DFT results

[rev-vdW-DF2//r2SCAN+rVV10] SiH3 adsorbed on a free monolayer of MoS2, coverage 0.72 per nm², intact (remark: not checked against measurements; the gap nearly closes, so it's sensitive to the cell and method): adsorption energy (negative if bound) = -0.48 eV